DFT results

HSE predicts that the (100) surface plane of tetragonal InLaO (P4/nmm, no. 129) (4.0 Å film) (remark: doubtful) has a mean density of states in a window of roughly ±0.2 eV centred on EF of 0.413 states/eV per atom.

r²SCAN gives the (010) surface plane of monoclinic ZnBeS2 (Cm, no. 8) (5.4 Å film) an electron affinity (EA) of 3.65 eV.

HSE gives V_Si× (8-fold site) in tetragonal Zn4CaSi3 (P4/mmm, no. 123) (32-atom cell, from the pure elements) (remark: doubtful: it includes the strain energy of another functional's geometry) a formation energy of 0.00 eV.

r²SCAN predicts that the (11-20) surface plane of hexagonal Li2Ba2SbBi (P-6m2, no. 187) (4.9 Å film) has a surface energy per unit area of 0.55 J/m2.

HSE06+D3(BJ) predicts that VTe4 (P4/nbm) has a magnetic moment of 0.25 μB per atom.

MACE-MPA-0 (machine-learned potential) gives the (001) surface plane of tetragonal Au2Ho (I4/mmm, no. 139) (4.5 Å film) a surface energy per unit area of 0.90 J/m2.

r²SCAN+rVV10 gives tetragonal AlZnCo2Ir2Ti2 (P-4m2, no. 115) a mean density of states in a window of roughly ±0.4 eV centred on EF of 0.324 states/eV per atom, a spin polarization around the Fermi energy of 59.61 % and a maximum spin magnetic moment on a single atom of 1.061 Bohr magnetons.

AM05 predicts that the (100) surface of WRu3 (I4/mmm) (3.8 Å film) (remark: doubtful: it includes the strain energy of another functional's geometry) has a surface energy per unit area of 3.53 J/m2.

BEEF-vdW predicts that the (100) surface plane of tetragonal AuCoBaP (P4/nmm, no. 129) (3.8 Å film) has a mean density of states in a window of roughly ±0.2 eV centred on EF of 0.399 states/eV per atom and a maximum spin magnetic moment on a single atom of 0.000 Bohr magnetons.

HSEsol predicts that a freestanding sheet of rhombohedral Hf3S2SeTe3 (R3, no. 146) (1 layer) has a calculated smallest valence-to-conduction band gap at the same k-point of 1.226 eV.

r²SCAN gives In_Sc (12-fold site) in monoclinic Sc3AsTe (P2_1/m, no. 11) (1 in 18) a mean density of states in a window of roughly ±0.4 eV centred on EF of 0.696 states/eV per atom.

DFT-LDA gives rhombohedral ZrHfPb2O6 (R-3, no. 148) (remark: doubtful: it includes the strain energy of another functional's geometry) an alloy formation enthalpy from the R-3c parent compounds PbZrO3 and PbHfO3 of -0.004 meV/atom.